Computed values

## NbZrTaS6 (P3m1)
GGA-PBE results
volume per atom: 18.1 Å³/atom